First-principles data

With DFT (r2SCAN), we obtain for B<sub>2</sub>Os<sub>3</sub>Y [P6/mmm] a ρ of 14.16 g/cm³, a cohesive energy (E<sub>coh</sub>) of 7.18 eV per atom and a D(E<sub>F</sub>) of 0.469 per eV per atom.